## Mg2SSe in P-4m2, -0.8% uniaxial strain along [001]
LDA results
energy relative to the unstrained cell: 0.120 meV/atom
uniaxial stress, positive in tension: -0.198 GPa

## MgZn2O3 in Cm, No. 8, under uniaxial strain of +0.8% in the [100] direction
PET-OMat-S (machine-learned potential) results
energy relative to the unstrained cell: 0.303 meV/atom
uniaxial stress, positive in tension: 0.992 GPa